We ran r2SCAN+rVV10 on the initially bare anatase TiO2(101) surface at an adsorbed HCl coverage of 7.8 nm⁻² (1.16 nm² cell) (remark: a rebuilt layer, which a real surface needn't reach) and found that its mean H-O bond length (added H bonded to 1 O) is 0.978 Å.